According to PBEsol, an ordered Hf₀.₅Ti₀.₅O₂(1 1 0) slab [I4₁md, tetragonal] (d_slab = 7.1 Å) has a surface energy σ of 1.12 J m⁻².
At the AM05 level, a ScCu₂N₂Cl(11-20) slab [P-6m2, hexagonal] (d_slab = 6.3 Å) (remark: doubtful: it includes the strain energy of another functional's geometry) shows a surface energy σ of 0.66 J m⁻².
According to r2SCAN, the (11-20) surface of CdZnSSe [R3m] (10.0 Å film) has a surface energy σ of 0.29 J m⁻².
At the SCAN level, a zinc-blende aluminum monophosphide(1 1 0) slab [F-43m, cubic] (d_slab = 5.8 Å) (remark: doubtful: it includes the strain energy of another functional's geometry) shows a surface energy σ of 1.13 J m⁻².
According to PET-MAD-S 1.6 (machine-learned potential), the (100) surface of BaTe3 [P-421m] (11.9 Å film) has a surface energy σ of 0.27 J m⁻².
According to LDA, the (010) surface of CoNiSi2 [Pmn21] (10.4 Å film) has a surface energy σ of 3.23 J m⁻².
According to PBE, a PbCd₄Se₅(1 0 0) slab [Imm2, orthorhombic] (d_slab = 8.9 Å) has a surface energy σ of 0.22 J m⁻².
At the MACE-MPA-0 (machine-learned potential) level, a VPtNi(1 0 0) slab [Imm2, orthorhombic] (d_slab = 4.0 Å) shows a surface energy σ of 2.20 J m⁻².
According to PBEsol, a ScAg₂(0 0 1) slab [I4/mmm, tetragonal] (d_slab = 4.5 Å) (remark: doubtful: it includes the strain energy of another functional's geometry) has a surface energy σ of 1.42 J m⁻².
At the WC level, an In₂Au₃Sb₅(11-20) slab [R3m, rhombohedral] (d_slab = 6.7 Å) (remark: doubtful: it includes the strain energy of another functional's geometry) shows a surface energy σ of 0.22 J m⁻².
At the SevenNet-l3i5 (machine-learned potential) level, a rutile vanadium(IV) oxide(0 0 1) slab (d_slab = 7.0 Å) shows a surface energy σ of 1.30 J m⁻².
According to PET-OMat-S (machine-learned potential), an In₂GaAl₂As₅(11-20) slab [R3m, rhombohedral] (d_slab = 6.2 Å) has a surface energy σ of 0.56 J m⁻².
At the PBE level, the (11-20) surface of TiSiC2 [P3m1] (8.0 Å film) shows a surface energy σ of 1.92 J m⁻².
In the lab, ZrO2 (phase not stated) shows a mean surface energy of 0.6 J/m². According to PBEsol, the (100) surface of ZrO2 [Pca21] (10.6 Å film) (remark: doubtful: it includes the strain energy of another functional's geometry) has a surface energy σ of 1.47 J m⁻².
At the MEAM (force field) level, a Co₅Ni(0 0 1) slab [P2/m, monoclinic] (d_slab = 18.0 Å) shows a surface energy σ of 1.78 J m⁻².
According to PBE+D3(BJ), an orthorhombic distrontium silicide(0 1 0) slab (d_slab = 10.3 Å) has a surface energy σ of 0.89 J m⁻².
At the PET-OMat-S+D3(BJ) (machine-learned potential) level, an ordered Zr₀.₅Hf₀.₅O₂(0 0 1) slab [P2/c, monoclinic] (d_slab = 7.9 Å) shows a surface energy σ of 1.40 J m⁻².
According to PBEsol, a trigonal tellurium(10-11) slab [P3₂21, trigonal] (d_slab = 5.3 Å) has a surface energy σ of 0.37 J m⁻².
According to r2SCAN, the (10-10) surface of PbCdSSe [P63mc] (10.7 Å film) has a surface energy σ of 0.21 J m⁻².
At the r2SCAN level, the (1 0 0) surface plane of iridium ditelluride (IrTe₂) [C2/m, monoclinic] (d_slab = 10.1 Å) (remark: doubtful: it includes the strain energy of another functional's geometry) shows a surface energy σ of 0.63 J m⁻².
At the PW91 level, an Al₂NP(11-20) slab [P3m1, trigonal] (d_slab = 8.7 Å) (remark: doubtful: it includes the strain energy of another functional's geometry) shows a surface energy σ of 0.39 J m⁻².
At the PBEsol level, an ordered CdSe₀.₅Te₀.₅(11-20) slab [P3m1, trigonal] (d_slab = 9.1 Å) (remark: doubtful: it includes the strain energy of another functional's geometry) shows a surface energy σ of 0.23 J m⁻².
According to LDA, a rutile germanium(IV) oxide(1 0 0) slab (d_slab = 15.6 Å) has a surface energy σ of 1.34 J m⁻².
According to PET-OMat-S (machine-learned potential), a Na₃I₂Br(11-20) slab [P-6m2, hexagonal] (d_slab = 4.3 Å) has a surface energy σ of 0.09 J m⁻².
At the PBE level, a Ni₃IrGe₂Si₂(1 0 0) slab [I4mm, tetragonal] (d_slab = 6.9 Å) shows a surface energy σ of 0.96 J m⁻².
At the PBEsol level, a tetragonal strontium hafnium oxide(1 0 0) slab [I4/mcm, tetragonal] (d_slab = 11.6 Å) (remark: doubtful: it includes the strain energy of another functional's geometry) shows a surface energy σ of 1.38 J m⁻².
At the PBEsol level, a HfTaB₂(1 1 0) slab [P4/mmm, tetragonal] (d_slab = 7.0 Å) shows a surface energy σ of 2.51 J m⁻².
At the MACE-MPA-0 (machine-learned potential) level, an IrPtSi₂(0 1 0) slab [P2₁/m, monoclinic] (d_slab = 5.3 Å) shows a surface energy σ of 1.78 J m⁻².
At the PBE level, a Ga₃P₂As(1 0 0) slab [I-4m2, tetragonal] (d_slab = 5.8 Å) (remark: doubtful: it includes the strain energy of another functional's geometry) shows a surface energy σ of 0.70 J m⁻².
At the PET-MAD-S 1.6 (machine-learned potential) level, an AgIn(11-20) slab [P-6m2, hexagonal] (d_slab = 11.1 Å) shows a surface energy σ of 0.51 J m⁻².
According to LDA, a NaAgCl₂(1 1 0) slab [P4/mmm, tetragonal] (d_slab = 5.5 Å) (remark: doubtful: it includes the strain energy of another functional's geometry) has a surface energy σ of 0.31 J m⁻².
At the SevenNet-0 (machine-learned potential) level, an ordered Sc₀.₆Al₀.₄N(1 0 0) slab [C2/m, monoclinic] (d_slab = 8.8 Å) shows a surface energy σ of 2.34 J m⁻².